Crystal & Space group & Case & Functional & Result & experimental value \\
\hline
cesium silver iridium chloride (Cs2AgIrCl6) & Fm-3m & (1 1 0) facet, 7.1 Å film & sX-LDA & calculated smallest direct gap 2.264 eV & - \\
HfS2Cl2 & C2/m & - & HSE06+D3 & calculated smallest direct gap 2.643 eV & - \\
indium phosphide (InP) & P4_2/mnm & (0 0 1) facet, 10.4 Å film & GGA-PBEsol & calculated smallest direct gap 0.721 eV & bulk InP (sphalerite, F-43m): band gap 1.35 eV (at Γ) \\
cesium vanadium chloride (CsVCl6) & F-43m & (1 1 0) facet, 10.6 Å film & HSE & calculated smallest direct gap 2.044 eV & - \\
ordered In0.25Al0.75P0.5Sb0.5 & P3m1 & - & HISS+SOC & calculated smallest direct gap 1.057 eV; hole mass (harmonic mean over directions) 0.247 m_e & - \\
calcium nitride (Ca3N2) & P-3m1 & (10-11) facet, 17.8 Å film & LDA & calculated smallest direct gap 1.304 eV & bulk Ca3N2 (α, anti-bixbyite, Ia-3): band gap 1.55 eV \\
tetragonal BiOBr & P4/nmm & nanosheet, 2 layers & LDA & calculated smallest direct gap 2.468 eV & bulk BiOBr (P4/nmm): smallest direct gap 3.0 eV (293 K, optical absorption) \\
ordered WSe0.5Te1.5 & Cm & nanosheet, 3 layers & HSEsol & calculated smallest direct gap 1.063 eV & - \\
ScInAl2N4 & C2/m & (010) surface, 7.6 Å film & HISS & calculated smallest direct gap 1.258 eV & - \\
InGa2TeSe2 & Cm & - & HSE12s & calculated smallest direct gap 1.299 eV; hole mass (harmonic mean over directions) 0.288 m_e & - \\
strontium niobium nitride (Sr2NbN3) & C2/c & - & HSE & calculated smallest direct gap 3.458 eV & - \\
Al2SiTe & I-42d & (1 1 0) facet, 18.9 Å film & mBEEF & calculated smallest direct gap 1.222 eV & - \\